Simulation summary

Crystal	Symmetry	Case	Theory	Result
MgPd3P	P-1	neutral palladium on the phosphorus site, 30-atom supercell	optB88-vdW	density of states within about 0.4 eV of the Fermi energy 0.404 states/eV per atom
Fe4Al3	-	(001) surface slab, approximately 10 Å thick, {100} in cubic notation, with silicon replacing the outermost aluminum	PBEsol	mean nearest-neighbour distance 2.412 Å; z_max − z_min of the atomic positions 7.731 Å; substituent–host NN distance in the slab 2.368 Å